Within r2SCAN meta-GGA, elpasolite Cs2NaBiF6 is found to have a volumetric mass density of 5.29 g/cm^3, a decomposition energy (negative if stable) of -18 meV/atom and a cohesive energy of the solid of 3.86 eV per atom.

Within r2SCAN meta-GGA, Tm$_{2}$CO (C2/c, No. 15) (remark: 4f moments left out) is found to have a magnetization M of 0.00 Bohr magnetons per atom.